DFT results

## ordered Hg0.75Zn0.25Te (I-42m, #121), substitutional Cu on the Hg site (Cu_{Hg}) (site 1 of 2), 1/12 substitution
HSE06 results
remark: doubtful: it includes the strain energy of another functional's geometry
energy of substitution: 0.7 eV

## ordered ReSe0.5Te1.5 (P-1, #2), freestanding sheet, thickness of 2 layers
rev-vdW-DF2 results
computed E_gap: 0.8 eV